Computed values

MACE-MPA-0 (machine-learned potential) predicts that InScY₄Sb₆ (space group Cm, monoclinic) has a VRH shear modulus G of 11.94 GPa, a Hill-averaged Young's modulus of 32.91 GPa, a ν_VRH of 0.379, a longitudinal sound velocity v_l (polycrystalline) of 3.558 km/s, a polycrystalline shear wave velocity of 1.572 km/s and a θ_D from elastic constants of 160.4 K.

PET-MAD-S 1.6 (machine-learned potential) predicts that TiNbSnC (space group P6₃mc, hexagonal) has a VRH shear modulus G of 73.68 GPa, a Hill-averaged Young's modulus of 184.9 GPa, a stiffness matrix element C11 of 212.2 GPa, a stiffness matrix element C12 of 69.52 GPa, a stiffness matrix element C13 of 87.97 GPa and a stiffness matrix element C33 of 217.2 GPa.

SevenNet-l3i5 (machine-learned potential) gives Sc₂TiPt₃ (space group Immm, orthorhombic) a VRH shear modulus G of 28.90 GPa, a Hill-averaged Young's modulus of 81.67 GPa, a ν_VRH of 0.413, a longitudinal sound velocity v_l (polycrystalline) of 4.197 km/s, a polycrystalline shear wave velocity of 1.617 km/s and a θ_D from elastic constants of 207.9 K.

SevenNet-0 (machine-learned potential) predicts that Ag₃ScIn₂Te₆ (space group C2, monoclinic) has a VRH shear modulus G of 9.35 GPa, a Hill-averaged Young's modulus of 25.84 GPa, a ν_VRH of 0.382, a longitudinal sound velocity v_l (polycrystalline) of 3.022 km/s, a polycrystalline shear wave velocity of 1.319 km/s and a θ_D from elastic constants of 135.4 K.

MACE-MPA-0 (machine-learned potential) predicts that Ba₁₀MgCd (space group I4/mmm, tetragonal) has a VRH shear modulus G of 6.87 GPa, a Hill-averaged Young's modulus of 17.37 GPa, a stiffness matrix element C11 of 21.69 GPa, a stiffness matrix element C12 of 7.77 GPa, a stiffness matrix element C13 of 8.88 GPa and a stiffness matrix element C33 of 16.46 GPa.

SevenNet-l3i5 (machine-learned potential) gives Ba₂SeS₂ (space group Cmc2₁, orthorhombic) a VRH shear modulus G of 11.69 GPa, a Hill-averaged Young's modulus of 31.35 GPa, a frequency of the highest optical mode at Γ in the computed cell of 307.6 cm-1, an excess enthalpy over a mechanical mixture of Cmc21 Ba₂Se₃ and Cmc21 Ba₂S₃ of 4.794 meV/atom, a ν_VRH of 0.340 and a longitudinal sound velocity v_l (polycrystalline) of 3.295 km/s.

PET-OMat-S (machine-learned potential) predicts that YZrAl₆ (space group P6̄m2, hexagonal) has a VRH shear modulus G of 45.63 GPa, a Hill-averaged Young's modulus of 115.6 GPa, a stiffness matrix element C11 of 122.9 GPa, a stiffness matrix element C12 of 56.61 GPa, a stiffness matrix element C13 of 60.51 GPa and a stiffness matrix element C33 of 144.5 GPa.

DFT (LDA) predicts that CsHgInBr₆ (space group P312, trigonal) has a VRH shear modulus G of 4.51 GPa, a Hill-averaged Young's modulus of 12.40 GPa, a stiffness matrix element C11 of 27.77 GPa, a stiffness matrix element C12 of 16.59 GPa and a stiffness matrix element C13 of 14.02 GPa.

SevenNet-0 (machine-learned potential) gives Mg9InSn2 (space group P4/mmm) a VRH shear modulus G of 6.96 GPa, a Hill-averaged Young's modulus of 19.69 GPa, a stiffness matrix element C11 of 52.71 GPa, a stiffness matrix element C12 of 31.82 GPa, a stiffness matrix element C13 of 31.83 GPa and a stiffness matrix element C33 of 52.85 GPa.

MACE-MPA-0 (machine-learned potential) predicts that Ca₂BiNbO₆ (space group C2/m, monoclinic) has a VRH shear modulus G of 46.99 GPa, a Hill-averaged Young's modulus of 125.6 GPa, a ν_VRH of 0.336, a longitudinal sound velocity v_l (polycrystalline) of 5.884 km/s, a polycrystalline shear wave velocity of 2.924 km/s and a θ_D from elastic constants of 401.1 K.

Stillinger-Weber (force field) predicts that Cd2Zn2STe3 (space group Pmm2) has a VRH shear modulus G of 22.15 GPa, a Hill-averaged Young's modulus of 58.15 GPa, a ν_VRH of 0.313, a longitudinal sound velocity v_l (polycrystalline) of 3.816 km/s, a polycrystalline shear wave velocity of 1.992 km/s and a θ_D from elastic constants of 216.9 K.

DFT (PBEsol) gives double perovskite La₂FeCoO₆ (space group R3̄, rhombohedral) a VRH shear modulus G of 63.30 GPa, a Hill-averaged Young's modulus of 171.1 GPa, a stiffness matrix element C11 of 273.6 GPa, a stiffness matrix element C12 of 163.5 GPa, a stiffness matrix element C13 of 135.7 GPa and a stiffness matrix element C33 of 311.8 GPa.

DFT (PBEsol) predicts that tellurium (space group P3₁21, trigonal) (at a pressure of 2 GPa) has a VRH shear modulus G of 29.44 GPa, a Hill-averaged Young's modulus of 74.00 GPa, a stiffness matrix element C11 of 74.54 GPa, a stiffness matrix element C12 of 20.14 GPa, a stiffness matrix element C13 of 46.95 GPa and a stiffness matrix element C33 of 109.8 GPa. Measurements on Te (A8, P3121) at ambient pressure find a shear modulus of 16.7 GPa. Measurements on Te (P3121) at ambient pressure find a Young's modulus of 41 GPa and a C11 of 34.4 GPa (single crystal). Measurements on Te (trigonal, P3121) at ambient pressure find a C12 of 8.6 GPa (single crystal), a C13 of 25 GPa (single crystal) and a C33 of 70.8 GPa (single crystal, 298 K).

MACE-MPA-0 (machine-learned potential) predicts that Ba3SrAu2O4I2 (space group Cm) has a VRH shear modulus G of 11.57 GPa, a Hill-averaged Young's modulus of 31.66 GPa, a frequency of the highest optical mode at Γ in the computed cell of 526.3 cm-1, an excess enthalpy over a mechanical mixture of R3̄m Ba₂AuO₂I and R3̄m Sr₂AuO₂I of 5.919 meV/atom, a ν_VRH of 0.368 and a longitudinal sound velocity v_l (polycrystalline) of 3.083 km/s.

MACE-MPA-0 (machine-learned potential) predicts that Y₂Cu₃Al (space group Cm, monoclinic) has a VRH shear modulus G of 26.31 GPa, a Hill-averaged Young's modulus of 70.48 GPa, a ν_VRH of 0.339, a longitudinal sound velocity v_l (polycrystalline) of 4.320 km/s, a polycrystalline shear wave velocity of 2.131 km/s and a θ_D from elastic constants of 267.5 K.

DFT (PBEsol) predicts that PbSn₄S₅ (space group R3̄m, rhombohedral) has a VRH shear modulus G of 33.47 GPa, a Hill-averaged Young's modulus of 84.90 GPa, a stiffness matrix element C11 of 103.6 GPa, a stiffness matrix element C12 of 31.31 GPa, a stiffness matrix element C13 of 48.10 GPa and a stiffness matrix element C33 of 87.52 GPa.